Compound, Space group, System, Theory, Remark, Electronic density of states near the Fermi level (within about 0.4 eV) [states/eV per atom]
V3Te, Pm-3n, "Ta atom occupying a vanadium lattice site, on 1 of 24 sublattice sites", r2SCAN, -, 0.609
Ti4NbAl11, P4mm, -, MS0, -, 0.394
Ca3PdIn3Ge2, P31m, "neutral Pd antisite on the Ge site, cell size N_atoms = 27", r2SCAN, -, 0.332
Y4AuGaO, P21/m, "neutral Au antisite on the Ga site, cell size N_atoms = 28", HSEsol, -, 0.394
V5S4, I4/m, "Ru atom occupying a vanadium lattice site (7-fold site), Ru doping level: 20%", r2SCAN, -, 0.599
CaLaBi6, P4/mmm, -, r2SCAN+D3(BJ), doubtful, 0.568
W6PdIr, Pm-3, -, vdW-DF-C09, -, 0.966
Ge2Si3C3, Pm, "neutral Si antisite on the Ge site (site 2 of 2), cell size N_atoms = 32", PBEsol, -, 0.156